Simulation summary

optB86b-vdW on r2SCAN geometries gives Sn migration by the vacancy mechanism in HfC (Fm-3m) (on C's site, paired with a vacancy of C, rich limits set by the pure elements or spontaneous vacancies, ignoring other compounds) (remark: the same calculation in r2SCAN missed its lab check; diffusion in real samples may be far faster) a Q with thermal equilibrium vacancies (Hf-rich limit) of 3.38 eV and a Q with thermal equilibrium vacancies (C-rich limit) of 4.80 eV.
r2SCAN predicts that Al diffusion along the coincidence interface of Cu(001) with TiN(001) (matched at 13:9 surface cells, rotated by 33.7°, TiN strained by 1.5% and 1.5%) (remark: this method missed its lab check; an idealized interface) has an activation energy Q for diffusion parallel to [110], incl. any defect formation of 1.29 eV, an activation energy Q for diffusion parallel to [-110], incl. any defect formation of 1.29 eV, an activation energy in the easiest direction minus the bulk value of -0.59 eV and a difference between grain-boundary and bulk activation energies plus segregation energy (lowest-barrier direction) of -0.80 eV.
RPBE//rev-vdW-DF2 predicts that SiIOCH(CH2N(CH3)2)(CH3) adsorbed on Ni/Si-terminated NiSi(010) (axes b < a < c) (remark: the same calculation in rev-vdW-DF2 missed its lab check; some starts fell apart, so it may be short-lived) has a formation energy (against CH4(g), NH3(g), H2O(g), SiH4(g), HI(g) and H2(g)) of 4.10 eV.
HSE06 predicts that a hydrogen–titanium defect pair (H(i)–Ti(Hf)) in o-HfO2 (#29) (charge -2, spin 1/2, about C1 symmetry, nucleus: Ti with 7 O at 2.08 to 2.47 Å, part of the defect and with the most spin) (remark: transition-metal guests' couplings missed their lab check; much of the isotropic part may be the PAW potential's error; the electron may be partly the host's own; the orbital term is left out, and may be large) has a smallest-magnitude principal value of the ⁴⁷Ti hyperfine tensor of 17.3 MHz, a principal value of A(⁴⁷Ti) with the second-largest magnitude of 41.2 MHz, a ⁴⁷Ti principal hyperfine coupling constant (largest in magnitude) of 79.5 MHz and a core spin-polarisation contribution to the ⁴⁷Ti Fermi contact term of 62.6 MHz.
harmonic transition-state theory on optB88-vdW//rev-vdW-DF2 predicts that the step in which adsorbed Hf(NH)Cl and adsorbed H react to give adsorbed Hf(NH) and adsorbed HCl on Hf/N-terminated HfN(100) (remark: the same calculation in rev-vdW-DF2 missed its lab check on barriers; freeing the products takes more than this barrier; the path's real top is probably higher; only an estimate, as no saddle converged; a reactant or product has no intact minimum) has a log10 of the forward rate constant in site⁻¹ s⁻¹ at 200 °C and unit coverages of -19.0, a log10 of the forward rate constant in site⁻¹ s⁻¹ at 300 °C and unit coverages of -13.2 and a log10 of the forward rate constant in site⁻¹ s⁻¹ at 400 °C and unit coverages of -9.1.
RPBE on rescaled r2SCAN geometries gives C bound to the B vacancy in ZrB2 (#191) (remark: not checked against measurements) a log10 of the vacancy concentration per host atom required to trap 50% of the C at 100 °C of -77.8, a log10 of the vacancy concentration per host atom required to trap 50% of the C at 400 °C of -43.2 and a log10 of the vacancy concentration per host atom required to trap 50% of the C at 800 °C of -27.2.
r2SCAN gives an O atom (neighbours Ga at 1.83 Å (which has 4 O), Ga at 1.86 Å (4 O), In at 2.17 Å (5 O); 2.64 Å from the defect) at an O vacancy (charge 0; the missing O was bonded to 2 In and 2 Ga; nearest metals Ga at 1.5 Å, In at 1.8 Å, In at 2.2 Å, Ga at 2.5 Å and Ga at 3.7 Å) in indium gallium oxide (amorphous, 1 In per 2 Ga) (remark: such values missed their lab check; a learned potential made the glass) a ¹⁷O quadrupolar coupling constant C_Q of 5.50 MHz and a ηQ of 0.37.
r2SCAN+rVV10 predicts that α-In2Se3-type Ga2S2Se QL, atomic order S-Ga-S-Ga-Se (bottom first) (the polar form is the one with its fourfold metal below, lowest form kept from a search in a 1×1 cell, on the polar form's lattice, space group Cm) (remark: not checked against measurements; only roughly relaxed, and may have returned to the polar or another known form) has a relative energy with respect to the polar structure of 0.00 meV per 5-atom cell, a magnitude of the potential step across it of 1.29 V and a thickness t between the top and bottom planes of atoms of 6.00 Å.